With HSE06, we obtain for Ga4Sb2SnTe in Fmm2, #42 an E_form of -0.21 eV/atom. With r²SCAN+SOC, we obtain for a Sc-on-Zr substitution in GaRhZr in P-62m, #189 (5.56% Sc) (remark: doubtful: the cells may differ in a second way, such as a distortion that only some of them made, so their differences needn't come from the stated change) a D(E) averaged from about 0.4 eV below to about 0.4 eV above E_F of 0.512 states/eV per atom. With HSE06, we obtain for Bi2RuSc3Y3 in P31m, #157 a D(E) averaged from about 0.4 eV below to about 0.4 eV above E_F of 0.673 states/eV per atom. Calculations on a neutral Ti-on-Ga antisite defect in CGaTi3 in Cmmm, #65 (30-atom cell) with HSE06 yield a D(E) averaged from about 0.4 eV below to about 0.4 eV above E_F of 0.468 states/eV per atom. Calculations on Bi substituting for Si in BaSi2TeO8 in C2/m (1 in 6) with HSE06 yield an a-axis lattice constant of 8.217 Å, a cell length b of 5.309 Å, a c lattice constant of 8.143 Å, an average of the 4 shortest interatomic distances from the doping site of 2.089 Å and an atomic volume change ΔΩ/Ω_0 of 3.685 %. With r2SCAN, we obtain for a Sn-on-Mg substitution in Ba2Ga7Mg in P-4m2, #115 (1 in 4) a substitutional energy of -0.08 eV. Calculations on BaSrTl4S4 in P2/m with rVV10 yield a V/N of 30.9 Å3/atom. With HSE06+D3, we obtain for a two-dimensional structure of Pt3S4Se4V in Pm, #6 (2 layers) a theoretical electronic band gap of 1.00 eV.